With M06-SX, we obtain for a neutral Zn-on-Al antisite (site 2 of 2) in ZnAl4O7 in C2/c (48-atom cell) a computed largest gap near E_F of 3.372 eV, a computed energy of the lowest unoccupied state relative to the highest occupied state of 2.331 eV, a M_tot per cell of 1 Bohr magnetons and a largest local magnetic moment (spin contribution) of 0.693 Bohr magnetons.